Compound, Space group, Case, Functional, Remark, Result
(101) tetragonal AlGaSrSe4 surface, No. 125, 12.0 Å film, hybrid DFT (HSE06), -, calculated smallest direct gap 2.878 eV
wurtzite GaAs, -, "Hf on the Ga site, 4.17% Hf", DFT (LDA), doubtful, net spin moment of the cell 0.459 μB; largest spin moment on one atom 0.189 μB
(110) monoclinic Ge3Te4 surface, No. 12, 11.4 Å film, hybrid DFT (HSE06), -, density of states within about 0.2 eV of the Fermi level 0.305 states/eV per atom
monoclinic La2O3, No. 12, "N on the O site (6-fold site), under -1% of biaxial strain in the (11-20) plane, 1 in 18", SevenNet-l3i5+D3(BJ) (machine-learned potential), -, substitution energy 5.08 eV